{"formula": "(1 1 0) Tl4WO5 surface", "sg": "No. 79", "xc": "r2SCAN", "energy of adsorption of H2O [eV]": -0.51}
{"formula": "(11-20) Ra3(AsO4)2 surface", "sg": "No. 147", "xc": "r2SCAN", "energy of adsorption of H2O [eV]": -1.23}
{"formula": "YSbO3", "sg": "P21/c", "case": "(100) surface", "xc": "r2SCAN", "remark": "with the H2O split", "energy of adsorption of H2O [eV]": -0.16}
{"formula": "(10-14) CoMnO2 surface", "sg": "No. 166", "xc": "r2SCAN+U", "energy of adsorption of H2O [eV]": -0.62}